{"compound": "germanium (Ge)", "space_group": "Fd-3m", "system": "bismuth on the germanium site at the undissociated screw dislocation, Burgers vector 1/2⟨110⟩, line along ⟨110⟩, core structure: glide set, reconstructed with a double period, one defect per 16.1 Å of line", "method": "r2SCAN", "distance between Bi and its closest neighboring atom at the core, charge 0 [Å]": 2.66, "q_Löwdin(Bi) at the dislocation core, defect charge q = 0 [e]": 0.29, "Hirshfeld magnetic moment of Bi at the dislocation core in charge state 0 [μB]": 0.04, "distance of the lowest-energy site from the dislocation core centre, charge state 0 [Å]": 3.9, "excess Voronoi volume, in the undecorated dislocation core, of the lowest-energy site for defect charge 0 [%]": 2.8}